Simulation summary

## MoReW$_6$ in P2/m, monoclinic, superlattice, 1/1 stacking
DFT (PBEsol) results
bulk modulus: 326 GPa